Calculated properties

gas-phase reaction Mg(OEt)2 → Mg(OEt) + OEt by PBE0-D3(BJ) -> d(Mg-O) to the leaving ligand in the reactant 1.758 angstrom, cumulative Wiberg-Mayer bond order of the leaving ligand to the remaining fragment 0.31, relaxed bond stiffness (inverse compliance) of the bond being cleaved 351 N/m, Σq_Bader over the atoms of the leaving ligand, reactant state -0.88 e, electronic dissociation energy to unrelaxed fragments 380 kJ mol⁻¹
gas-phase reaction Mg(OAc)2 → Mg(OAc) + OAc by PBE0-D3(BJ) -> d(Mg-O) to the leaving ligand in the reactant 1.999 angstrom, cumulative Wiberg-Mayer bond order of the leaving ligand to the remaining fragment 0.30, Σq_Bader over the atoms of the leaving ligand, reactant state -0.88 e, electronic dissociation energy to unrelaxed fragments 537 kJ mol⁻¹
gas-phase reaction Mg(acac)2(thf) → Mg(acac)2 + THF, acac: acetylacetonato, thf: tetrahydrofuran by PBE0-D3(BJ) -> d(Mg-O) to the leaving ligand in the reactant 2.113 angstrom, cumulative Wiberg-Mayer bond order of the leaving ligand to the remaining fragment 0.10, relaxed bond stiffness (inverse compliance) of the bond being cleaved 62 N/m, Σq_Bader over the atoms of the leaving ligand, reactant state 0.01 e, electronic dissociation energy to unrelaxed fragments 102 kJ mol⁻¹
gas-phase reaction MgCp(OSiMe3) → MgCp + OSiMe3 by PBE0-D3(BJ) -> d(Mg-O) to the leaving ligand in the reactant 1.790 angstrom, cumulative Wiberg-Mayer bond order of the leaving ligand to the remaining fragment 0.31, relaxed bond stiffness (inverse compliance) of the bond being cleaved 323 N/m, Σq_Bader over the atoms of the leaving ligand, reactant state -0.89 e, electronic dissociation energy to unrelaxed fragments 479 kJ mol⁻¹
gas-phase reaction Mg(OiPr)2 → Mg(OiPr) + OiPr by PBE0-D3(BJ) -> d(Mg-O) to the leaving ligand in the reactant 1.760 angstrom, cumulative Wiberg-Mayer bond order of the leaving ligand to the remaining fragment 0.31, relaxed bond stiffness (inverse compliance) of the bond being cleaved 341 N/m, Σq_Bader over the atoms of the leaving ligand, reactant state -0.88 e, electronic dissociation energy to unrelaxed fragments 384 kJ mol⁻¹